DFT results

compound  symmetry  case  functional  computed Kane energy EP of the lowest direct interband transition [eV]
Hg3As2O2F8  P-1  -  r2SCAN+rVV10  4.32
KGe3TaO9  P-6c2  gap: HSE06, wavelength: 589, thickness: 500  r2SCAN+rVV10  0.00